Within DFT (r2SCAN), an In atom (neighbours O at 2.05, 2.08, 2.08, 2.27 and 2.48 Å; nearest metal In at 3.17 Å; 4.04 Å from the defect) at an O vacancy (charge +1; the missing O was bonded to 2 In and 1 Zn; nearest metals In at 2.0 Å, In at 2.1 Å, Zn at 2.1 Å, Ga at 2.9 Å and Zn at 3.4 Å) in amorphous InGaZnO4 (cooled at 3 K/ps) (remark: a learned potential made the glass; this form is never the stable one in HSE06) is found to have a net s spin on the atom (in its PAW sphere) of 0.005 electrons, a net p spin on the atom (in its PAW sphere) of 0.003 electrons and a net d spin on the atom (in its PAW sphere) of 0.001 electrons.

the attack of aqueous F⁻, accompanied by NH4⁺, that breaks the Si–Si bond of the Si cluster model Si(SiH3)F2-SiH3 (3 further explicit waters, etchant at 1 mol/L, its parts already together, an alternative to the lowest path found, associative path) was studied in PBE0-D3(BJ)/SMD//B3LYP-D4 (remark: this method missed its lab check; rough, as a constrained structure stands in for a saddle), where its Gibbs energy barrier at 25 °C (largest rise from the reactants or any minimum reached first) equals 69.0 kJ/mol.

Within rev-vdW-DF2, the surface reaction NO(ads) → N(ads) + O(ads) on Co/Si-terminated CoSi(100) (remark: this method missed its lab check) is found to have an activation barrier from the adsorbed reactant of 0.94 eV.

H interstitial in amorphous In-Ga-Zn-O (In:Ga:Zn = 2:1:1) (171-atom sample no. 5) was studied in DFT (r2SCAN) (remark: a learned potential made the glass; not checked against measurements), where its mean energy over all O sites, relative to the most stable form found (charge +1) equals 1.05 eV and its standard deviation of the energy over all O sites (charge +1) equals 0.41 eV.